{"compound": "Sb4S3Se3", "system": "sheet, +1% biaxial strain in its plane", "method": "GGA-PBEsol", "hole mass (harmonic mean over directions) [m_e]": 0.378, "energy relative to the unstrained cell [meV/atom]": 0.792, "mean in-plane stress, positive in tension [N/m]": 0.377}
{"compound": "C8H6N2O2S4", "space_group": "No. 2", "system": "at 3 GPa", "method": "rVV10", "hole mass (harmonic mean over directions) [m_e]": 0.481}
{"compound": "ordered Mg0.25Cd0.5Hg0.25S", "space_group": "No. 121", "system": "+1.6% uniaxial strain along [100]", "method": "LDA", "hole mass (harmonic mean over directions) [m_e]": 0.311, "energy relative to the unstrained cell [meV/atom]": 0.555, "uniaxial stress, positive in tension [GPa]": 0.481}
{"compound": "Ag2PuCl6", "space_group": "No. 12", "method": "GGA-PBEsol", "remark": "doubtful: the gap is so narrow that the bands may be inverted", "hole mass (harmonic mean over directions) [m_e]": 4.091}